Simulation summary

With MS0, we obtain for AlLiMoOs (F-43m) (+1.2% (001) biaxial strain) a volume per atom of 14 Å³/atom.
Calculations on FeMgPt2 (P4/mmm) with rVV10 (remark: without LO-TO splitting) yield a highest Γ-point phonon frequency of 291 cm^-1.